Computed values

low-density non-crystalline InGaZnO4 (mass density 5.53 g/cm³), O atom (bonded to 2 In, 1 Ga and 1 Zn; 3.20 Å from the defect) at an O vacancy (charge 0; the missing O was bonded to 1 In, 2 Ga and 1 Zn; nearest metals Zn at 1.5 Å, Ga at 1.7 Å, Ga at 2.3 Å, In at 2.4 Å and Ga at 3.7 Å); HSE06 on r2SCAN geometries (remark: such values missed their lab check; a learned potential made the glass); ¹⁷O quadrupolar coupling constant C_Q: 4.24 MHz